Calculated properties

With r2SCAN, we obtain for W4Cu [I4/m] a bulk resistivity at room temperature of 33.3 μΩ cm.
With r2SCANh, we obtain for Fr2RbBiH2F4 [I4/mmm] a theoretical VBM–CBM gap of 3.15 eV.
With PET-OMat-S (machine-learned potential), we obtain for ScNi₂Si [P6₃/mmc] an elastic stiffness coefficient c44 of 58.70 GPa, a Poisson's ratio (Voigt–Reuss–Hill average) of 0.295, an aggregate compressional wave velocity V_P of 6.281 km s⁻¹, a transverse acoustic velocity v_T in polycrystalline form of 3.387 km s⁻¹ and a Debye characteristic temperature from elastic data of 469.0 K.
With HSE12s, we obtain for L12 TiNi₃ [Pm3̄m] a bulk elastic modulus of 214 GPa.
Calculations on CsAgZnTe2 [I-4m2] with BLYP yield an electron band mass of 0.17 m₀.
Calculations on PbTa2O6 [C2/m] with r2SCAN yield a cell volume per atom of 14.9 Å^3/atom.
With rVV10, we obtain for SnTaS₃Se [P3m1] an enthalpy of formation of -0.69 eV atom⁻¹.
With HSE06, we obtain for ordered Si₀.₂₅Ge₀.₇₅O₂ [P4̄] a theoretical VBM–CBM gap of 6.17 eV.
Calculations on Zn₃SSe₂ [I4̄m2] with PBEsol yield a cell volume per atom of 21.2 Å^3/atom.
Calculations on Ba₂CuZnGa₂ [P6̄m2] with HSE06 yield a theoretical VBM–CBM gap of 0.00 eV.
Calculations on InGa₂AlSb₄ [Amm2] ((100) plane strained biaxially by -1%) with MACE-MPA-0 (machine-learned potential) yield a strain energy per atom of 1.875 meV/atom and a direction-averaged in-plane stress σ_ip (positive for tension) of -0.965 GPa.
With PBEsol, we obtain for Ti₃Ru₂Zn [P4/mmm] (remark: without LO-TO splitting) an ω_max(Γ) of 336 cm-1.